Simulation summary

| crystal | space group | functional | result |
|---|---|---|---|
| Na5MoO4N | #63 | r2SCAN | electron mass (along c) 2.1 m_e; electron mass (along a) 3.0 m_e; electron mass (along b) 18 m_e |
| InGa2Cl7 | #33 | r2SCAN+rVV10 | electron mass (along c) 2.3 m_e; electron mass (along b) 3.0 m_e; electron mass (along a) 3.5 m_e |
| La2TeF4 | #166 | r2SCAN | electron mass (in the ab plane) 3.9 m_e; electron mass (along c) 27 m_e |
| Ag2SnTe2S | #36 | r2SCAN+rVV10 | electron mass (along c) 0.061 m_e; electron mass (along b) 0.083 m_e; electron mass (along a) 0.15 m_e |
| CaLuAl3O7 | #4 | r2SCAN | electron mass (at 2° from the normal to the bc plane) 0.51 m_e; electron mass (across that direction) 0.44 m_e |
| CsAgCl2 | #129 | r2SCAN+rVV10 | electron mass (in the ab plane) 0.35 m_e; electron mass (along c) 0.41 m_e |
| LiY2NbO6 | #14 | r2SCAN | electron mass (along b) 1.0 m_e; electron mass (at 25° from the normal to the bc plane) 1.7 m_e; electron mass (at 5° from [10−1]) 2.0 m_e |
| Cu2NiV3(PO4)6 | #1 | r2SCAN+U | electron mass (at 18° from b) 3.1 m_e; electron mass (at 13° from [110]) 5.9 m_e |
| MnF5 | P21 | r2SCAN+U+rVV10 | electron mass (along b) 3.8 m_e; electron mass (along a) 6.4 m_e |
| LiMgPSe4 | #82 | r2SCAN+rVV10 | electron mass (in the ab plane) 0.96 m_e; electron mass (along c) 0.65 m_e |
| BaSrAs2 | #189 | r2SCAN+rVV10 | electron mass (in the ab plane) 1.2 m_e; electron mass (along c) 0.13 m_e |
| NaLiH2 | #166 | r2SCAN | electron mass (in the ab plane) 0.83 m_e; electron mass (along c) 0.57 m_e |
| Na3LuBr6 | P-31c | r2SCAN+rVV10 | electron mass (in the ab plane) 3.5 m_e; electron mass (along c) 3.9 m_e |
| CsZnF4 | C2/c | r2SCAN | electron mass (along c) 1.6 m_e; electron mass (along b) 1.6 m_e; electron mass (normal to the bc plane) 46 m_e |
| C12H20N2O2 | #2 | r2SCAN+rVV10 | electron mass (at 8° from a) 4.9 m_e; electron mass (at 11° from the normal to the ac plane) 30 m_e |
| Ca3MgNp2N6 | #12 | r2SCAN | electron mass (along b) 0.49 m_e; electron mass (at 10° from c) 0.90 m_e; electron mass (at 10° from the normal to the bc plane) 2.6 m_e |
| C10H8ClNO | #2 | r2SCAN+rVV10 | electron mass (at 11° from [101]) 4.2 m_e; electron mass (at 25° from [1−1−1]) 9.1 m_e; electron mass (at 15° from [11−1]) 18 m_e |
| C12H20O5 | #5 | r2SCAN+rVV10 | electron mass (at 7° from the normal to the ab plane) 3.6 m_e; electron mass (along b) 6.2 m_e |
| RbSmCdSe3 | #63 | r2SCAN+rVV10 | electron mass (along a) 0.28 m_e; electron mass (along c) 0.34 m_e; electron mass (along b) 0.40 m_e |
| Na2CeMgSe4 | #10 | r2SCAN+rVV10 | electron mass (along b) 12 m_e |
| Na2NiO2 | #36 | r2SCAN+U | electron mass (along a) 0.91 m_e; electron mass (along b) 8.5 m_e; electron mass (along c) 14 m_e |
| C8H14ClN3O4S | #4 | r2SCAN+rVV10 | electron mass (along a) 26 m_e |
| Ba3GaSb3 | Cmce | r2SCAN+rVV10 | electron mass (along c) 0.42 m_e; electron mass (along a) 0.53 m_e; electron mass (along b) 0.67 m_e |
| Rb2Se2 | P-62m | r2SCAN+rVV10 | electron mass (in the ab plane) 2.1 m_e; electron mass (along c) 0.16 m_e |
| Rb3MgCd2F9 | #164 | r2SCAN | electron mass (in the ab plane) 0.50 m_e; electron mass (along c) 0.54 m_e |
| PbTiO3 | #167 | r2SCAN | electron mass (in the ab plane) 0.77 m_e; electron mass (along c) 0.76 m_e |
| Na2PO2N | #36 | r2SCAN | electron mass (along a) 0.46 m_e; electron mass (along b) 0.50 m_e; electron mass (along c) 0.61 m_e |
| PHS2 | #33 | r2SCAN+rVV10 | electron mass (along c) 0.86 m_e; electron mass (along a) 2.5 m_e; electron mass (along b) 2.8 m_e |
| YBO3 | P-1 | r2SCAN | electron mass (at 21° from [011]) 2.2 m_e; electron mass (at 8° from [11−1]) 3.0 m_e; electron mass (at 6° from [101]) 4.7 m_e |
| K2MgTe2 | #72 | r2SCAN+rVV10 | electron mass (along c) 0.25 m_e; electron mass (along a) 0.25 m_e; electron mass (along b) 0.28 m_e |
| C6H13O3PSe | Cc | r2SCAN+rVV10 | electron mass (at 5° from the normal to the ab plane) 2.2 m_e; electron mass (along b) 2.9 m_e; electron mass (at 5° from a) 4.8 m_e |
| MnCr2GeS6 | #146 | r2SCAN | electron mass (in the ab plane) 0.98 m_e; electron mass (along c) 1.3 m_e |